Calculated properties

IrMo$_5$Nb$_6$ [No. 71], 193Ir Mössbauer spectrum / r²SCAN / isomeric shift of iridium referred to Ir metal 1.42 mm/s
IrNi$_6$Co$_5$ [No. 71], 193Ir Mössbauer spectrum / r²SCAN / isomeric shift of iridium referred to Ir metal 0.92 mm/s
PtIrLa$_4$I$_2$ [No. 10], 193Ir Mössbauer spectrum / r2SCAN+rVV10 / isomeric shift of iridium referred to Ir metal 3.74 mm/s
AgIrSc$_3$ [No. 63], 193Ir Mössbauer spectrum / r²SCAN / isomeric shift of iridium referred to Ir metal 1.92 mm/s
IrLa$_4$TeSe$_2$ [No. 10], 193Ir Mössbauer spectrum / r2SCAN+rVV10 / isomeric shift of iridium referred to Ir metal 3.40 mm/s
IrNiSi [No. 62], 193Ir Mössbauer spectrum / r²SCAN / isomeric shift of iridium referred to Ir metal -0.14 mm/s
Ga$_2$Ir$_2$MgCa [No. 164], 193Ir Mössbauer spectrum / r²SCAN / isomeric shift of iridium referred to Ir metal 0.23 mm/s
IrMnYGe$_2$ [No. 119], 193Ir Mössbauer spectrum / r²SCAN / isomeric shift of iridium referred to Ir metal -0.42 mm/s